Al2Co2IrNiTi2 (P-4m2)
functional: PET-OMat-S (machine-learned potential)
mean atomic volume: 13.1 Å³/atom